| Compound | Space group | System | Functional | Remark | Result |
|---|---|---|---|---|---|
| Ag₅H₄F | R3̄m, no. 166 | - | r2SCAN+D3(BJ) | - | calculated VBM–CBM gap 0.3 eV |
| K₂SnSTe₂ | P3m1, no. 156 | - | PET-MAD-S 1.6 (machine-learned potential) | - | bulk modulus 27 GPa |
| Hg₄Se₃S | Amm2, no. 38 | pressurized to 2 GPa | HSEsol | - | calculated VBM–CBM gap 0.0 eV |
| Zn₄S₂SeTe | R3m, no. 160 | - | HSE06 | - | calculated VBM–CBM gap 0.0 eV |
| BaMg₄Ga₂Sn | P4/mmm, no. 123 | - | r²SCAN | - | V/N 26 Å^3/atom |
| BeLiVO₄ | I4̄, no. 82 | +2.25% equibiaxial strain in (100), other strain components zero | MN15-L | - | calculated direct band gap 4.539 eV |
| Mg₂La₂Pd | I4/mmm, no. 139 | +1.5% isotropic strain within the (001) plane | HSE06 | - | calculated VBM–CBM gap 0.0 eV |
| CaMgRh₂N₂ | P4/mmm, no. 123 | - | PET-OMAD-S (machine-learned potential) | - | lowest zone-center optical phonon frequency (negative if imaginary) -35.85 cm^-1 |
| LaPt₂ZnAg | F222, no. 22 | - | HSE12 | - | density of states within about 0.4 eV of the Fermi energy 0.321 states/eV per atom; maximum phonon frequency at Γ (simulation cell) 177.4 cm^-1 |
| Ti₂C (dititanium carbide) | P4₂/mnm, no. 136 | - | GGA-PBEsol | - | electron-phonon resistivity at 300 K 25 micro-ohm cm |
| wurtzite beryllium monoxide | P6₃mc, no. 186 | [112̄0], [0001] shear strain component = +5.4% | r2SCAN+rVV10 | - | energy difference ΔE with respect to the unstrained lattice 9.132 meV per atom; shear stress 7.874 GPa |
| MgAlB4 | Immm | - | SevenNet-l3i5 (machine-learned potential) | - | V/N 9 Å^3/atom |
| TiNi2As2 | P-3m1 | - | vdW-DF3-opt2 | - | density of states within about 0.2 eV of the Fermi energy 0.785 states/eV per atom |
| Cu₃AgIn | Cm, no. 8 | - | r²SCAN | - | mean nearest-neighbour (NN) distance of silver for a coordination number of 12 2.764 Å; mean nearest-neighbour (NN) distance of copper for a coordination number of 12 2.748 Å |
| Mo2Ga2C | P63/mmc | - | HSE06 | - | density of states within about 0.2 eV of the Fermi energy 0.282 states/eV per atom |
| BaSrF₂ | C2/m, no. 12 | - | PET-MAD-S 1.6 (machine-learned potential) | - | V/N 28 Å^3/atom |
| SrNiRuSiGe | C222₁, no. 20 | - | GGA-PBEsol | - | E_form -0.6 eV/atom |
| wurtzite zinc monoselenide | - | +2% isotropic strain within the (112̄0) plane | r²SCAN | - | energy difference ΔE with respect to the unstrained lattice 6.642 meV per atom; mean in-plane stress (negative in compression) 2.403 GPa |
| MgGa₂Te₄ | R3̄m, no. 166 | - | r²SCAN | - | calculated direct band gap 0.315 eV |
| LaPt3Al2 | P6/mmm | - | PET-OMAD-S (machine-learned potential) | - | V/N 18 Å^3/atom |
| Ba₃HfSn₂O₉ | P3̄m1, no. 164 | - | LDA | - | calculated direct band gap 2.738 eV |
| Ca2AsF | Pmmn | - | SevenNet-l3i5 (machine-learned potential) | - | Debye temperature from elastic constants 342.1 K |
| RuPSe | P2₁/c, no. 14 | +2.25% isotropic strain within the (001) plane | GGA-PBEsol | without LO-TO splitting | highest optical phonon frequency at Γ 365 cm^-1 |
| Mn₂GaB₆ | R3̄m, no. 166 | - | HSE06 | - | magnetization M 0.9 μB/atom |